DFT results

formula; method; remark; distance to the nearest Pt atom (at the easiest hop's saddle) [Å]; height above the clean surface's outermost atom (at the easiest hop's saddle) [Å]; Bader charge (at the easiest hop's saddle) [e]; magnitude of its Hirshfeld spin moment (at the easiest hop's saddle) [μB]
one W adatom on the Pt(111) surface biaxially compressed by 3%; r2SCAN+rVV10; the program warned about an electronic state; 2.32; 1.70; 1.07; 0.52